[ωB97M-V//r2SCAN+rVV10] methylated amorphous SiO2 (a model of SiOCH), with 2.8 Si-CH3 and 1.4 OH per nm², reaction C-H* + RuO4 → C-(RuO4·H)* at a full inhibitor layer of butylphosphonic acid (bound by BuPO3H2 + OH* → PC4H10O3* + H2O; 0.7 per nm²), 1.45 nm² cell (remark: not checked against measurements; one patch of a glass that a learned potential made; the slab may have a lower form): reaction energy from the separated reactants to the adsorbed products = -2.12 eV
[optB88-vdW//rev-vdW-DF2] elementary step RuO2* → RuO* + O* on N-covered Ru(0001) with 5.9 preadsorbed N atoms per nm², 1.02 nm² cell (remark: this method puts whole depositions too far uphill): reaction energy relative to isolated adsorbed species, without coadsorbate interactions = -0.41 eV
[optB88-vdW//rev-vdW-DF2] decomposition of adsorbed CHCHCCHCHC to adsorbed CHCCHCHC and adsorbed CH on the Co(0001) surface (remark: not checked against measurements): reaction energy relative to isolated adsorbed species, without coadsorbate interactions = -0.21 eV
[HSE06-D3(BJ)//r2SCAN+rVV10] hydroxylated m-ZrO2(-111) surface (4.5 bridging OH/nm²), reaction [C6H6N]* + Ru(EtCp)2 → EtCp* + [C6H6N]Ru(EtCp)* (Ru(EtCp)2 = bis(ethylcyclopentadienyl)ruthenium) at a full inhibitor layer of aniline (bound by aniline + OH* → C6H6N* + H2O; 2.3 per nm²), 1.33 nm² cell (remark: not checked against measurements): reaction energy from the separated reactants to the adsorbed products = 0.85 eV